Computed values

Pb3Ga2O6 [I4/mmm] | TASK | directionally averaged hole effective mass (harmonic mean): 0.815 m_0
RbIrSe2 [R3m] | GGA-PBEsol | directionally averaged hole effective mass (harmonic mean): 0.867 m_0 | Voigt–Reuss–Hill shear modulus: 33.12 GPa | Hill-averaged Young's modulus: 84.43 GPa | elastic tensor component C11: 132.3 GPa | elastic tensor component C12: 49.01 GPa
K2SbBr5 [C2] | r²SCAN | directionally averaged hole effective mass (harmonic mean): 1.308 m_0
RbKPdCl4 [Pmmm] | GGA-PBEsol (remark: doubtful) | directionally averaged hole effective mass (harmonic mean): 4.306 m_0
Ag2CuGaF6 [C2/m] | GGA-PBEsol | directionally averaged hole effective mass (harmonic mean): 2.759 m_0 | Voigt–Reuss–Hill shear modulus: 17.77 GPa | Hill-averaged Young's modulus: 48.16 GPa | Poisson's ratio (Hill): 0.355 | polycrystalline longitudinal elastic wave velocity v_l: 3.726 km/s | polycrystalline transverse sound velocity: 1.766 km/s
SrRh2P2 [P3221] | HSE (remark: doubtful) | directionally averaged hole effective mass (harmonic mean): 0.527 m_0
Ag2HgSiSTe3 [Cm] | GGA-PBEsol | directionally averaged hole effective mass (harmonic mean): 0.149 m_0 | Voigt–Reuss–Hill shear modulus: 11.44 GPa | Hill-averaged Young's modulus: 30.83 GPa | Poisson's ratio (Hill): 0.347 | polycrystalline longitudinal elastic wave velocity v_l: 2.775 km/s
YVSe4 [I41/a] | HLE17 | directionally averaged hole effective mass (harmonic mean): 1.158 m_0